Ta10NiPt (space group C2/m) by MACE-MPA-0 (machine-learned potential) (remark: doubtful: the cell and its end members may not have kept one structure) => ΔE_mix vs. Cmmm Ta5Pt and Cmmm Ta5Ni 2.594 meV per atom